Simulation summary

## Y<sub>3</sub>Sc<sub>2</sub>InN<sub>6</sub> (C2, No. 5)
r2SCAN meta-GGA results
cell parameter a: 5.835 Å
lattice parameter b: 10.02 Å
unit cell dimension c: 5.806 Å

## Mg<sub>7</sub>CuSi<sub>4</sub> (Cm, No. 8), intermediate pair
r2SCAN meta-GGA results
cell parameter a: 13.75 Å
lattice parameter b: 8.273 Å
unit cell dimension c: 10.68 Å
d<sub>min</sub>(Cu–Cu): 2.553 Å

## Cu<sub>6</sub>InO<sub>8</sub> (Fm-3m, No. 225), indium-site lead, 1 in every 4 substituted
r2SCAN meta-GGA results
cell parameter a: 9.154 Å
⟨d<sub>NN</sub>⟩ (dopant site, 8-fold coordination): 2.291 Å
ΔV/V (per-atom volumes): 0.781 %

## PtAgCu<sub>6</sub> (P4/mmm, No. 123), silver-site gold, 1 in every 4 substituted
r2SCAN meta-GGA results
cell parameter a: 3.710 Å
unit cell dimension c: 7.392 Å
⟨d<sub>NN</sub>⟩ (dopant site, 12-fold coordination): 2.636 Å
ΔV/V (per-atom volumes): 0.070 %

## Y2C3N6 (R-3c), Ti substituting for Y, 1 in 8
r2SCAN meta-GGA results
cell parameter a: 6.353 Å
unit cell dimension c: 29.62 Å
⟨d<sub>NN</sub>⟩ (dopant site, 6-fold coordination): 2.171 Å
ΔV/V (per-atom volumes): -3.429 %

## Ca<sub>2</sub>Pt<sub>2</sub>Sn (C2/m, No. 12), tin-site indium, 1 in every 6 substituted
r2SCAN meta-GGA results
cell parameter a: 9.875 Å
lattice parameter b: 5.760 Å
unit cell dimension c: 4.446 Å
⟨d<sub>NN</sub>⟩ (dopant site, 4-fold coordination): 2.692 Å
ΔV/V (per-atom volumes): -0.057 %

## 6H-ZnS (P6<sub>3</sub>mc, No. 186), zinc-site palladium (site 3 of 3), 1 in every 18 substituted
r2SCAN meta-GGA results
cell parameter a: 3.820 Å
unit cell dimension c: 18.64 Å
⟨d<sub>NN</sub>⟩ (dopant site, 4-fold coordination): 2.389 Å
ΔV/V (per-atom volumes): 0.343 %

## NaCl (Immm, No. 71), with +0.75% equibiaxial strain applied parallel to (110)
DFT (PBEsol) results
cell parameter a: 3.926 Å
lattice parameter b: 3.997 Å
unit cell dimension c: 5.653 Å

## BaMgAg2V2O8 (P-3), Zr substituting for V, 16.7% Zr
r2SCAN meta-GGA results
cell parameter a: 5.544 Å
unit cell dimension c: 7.239 Å
⟨d<sub>NN</sub>⟩ (dopant site, 4-fold coordination): 1.959 Å
ΔV/V (per-atom volumes): 1.616 %

## CuIn<sub>6</sub>Bi (P4/mmm, No. 123)
r2SCAN meta-GGA results
cell parameter a: 4.808 Å
unit cell dimension c: 8.638 Å
density: 7.995 g/cm3
mean nearest-neighbor separation: 3.158 Å
mean nearest-neighbour (NN) distance of copper for a coordination number of 12: 3.186 Å

## BaCo<sub>2</sub>Si<sub>2</sub> (I4/mmm, No. 139)
r2SCAN meta-GGA results
cell parameter a: 3.899 Å
unit cell dimension c: 12.29 Å

## Ba<sub>2</sub>HfTaO<sub>6</sub> (Fm-3m, No. 225), barium-site potassium, 1 in every 8 substituted
r2SCAN meta-GGA results
cell parameter a: 8.247 Å
⟨d<sub>NN</sub>⟩ (dopant site, 12-fold coordination): 2.945 Å
ΔV/V (per-atom volumes): -0.702 %

## ZrPd14Bi (P4/mmm)
r2SCAN meta-GGA results
cell parameter a: 5.667 Å
unit cell dimension c: 7.850 Å

## cubic NbC, carbon-site fluorine, 1 in every 16 substituted
DFT (PBEsol) results
cell parameter a: 4.469 Å
⟨d<sub>NN</sub>⟩ (dopant site, 6-fold coordination): 2.446 Å
ΔV/V (per-atom volumes): 1.435 %

## CsRb<sub>3</sub>Zn<sub>2</sub>Sn<sub>2</sub> (Pm, No. 6), zinc-site lithium, 1 in every 8 substituted
r2SCAN meta-GGA results
cell parameter a: 6.899 Å
lattice parameter b: 6.789 Å
unit cell dimension c: 7.384 Å
⟨d<sub>NN</sub>⟩ (dopant site, 2-fold coordination): 2.713 Å
ΔV/V (per-atom volumes): 0.686 %

## Nb<sub>6</sub>SnS<sub>8</sub> (P-3, No. 147), sulfur-site selenium (4-fold site), 1 in every 24 substituted
DFT (PBEsol) results
cell parameter a: 9.500 Å
unit cell dimension c: 3.359 Å
⟨d<sub>NN</sub>⟩ (dopant site, 4-fold coordination): 2.613 Å
ΔV/V (per-atom volumes): 0.490 %